AgSe3 [I4/mmm] was studied in r2SCAN, where its absorptive part of the interband relative permittivity at 3 eV equals 7.9 and its absorptive part of the interband relative permittivity at 5 eV equals 3.7.
InPd4Sr2As3 [P-4m2] was studied in r2SCAN, where its absorptive part of the interband relative permittivity at 0.5 eV equals 66, its absorptive part of the interband relative permittivity at 0.75 eV equals 40, its absorptive part of the interband relative permittivity at 1 eV equals 26, its absorptive part of the interband relative permittivity at 1.25 eV equals 16, its absorptive part of the interband relative permittivity at 1.5 eV equals 18 and its absorptive part of the interband relative permittivity at 2 eV equals 9.4.